First-principles data

* InP (F4̄3m, cubic), B on In's site at the coherent twin boundary on (111), rotation twin, q = 0, ΔE = E(defect at twin) − E(defect in bulk): PBEsol on rescaled r2SCAN geometries (VASP) (remark: not checked against measurements; a relaxation didn't converge) site energy (1.3 Å from the fault's middle towards the anion face, in hexagonal stacking) 0.046 eV, site energy (2.1 Å from the fault's middle towards the cation face, in cubic stacking) -0.024 eV
* Au (Fm3̄m, cubic), La on Au's site at the coherent twin boundary on (111), with respect to the same site in the bulk: r2SCAN (VASP) (remark: not checked against measurements) site energy (0.0 Å from the fault's middle, in hexagonal stacking) -0.079 eV, site energy (2.4 Å from the fault's middle, in cubic stacking) -0.051 eV, site energy (4.8 Å from the fault's middle, in cubic stacking) -0.005 eV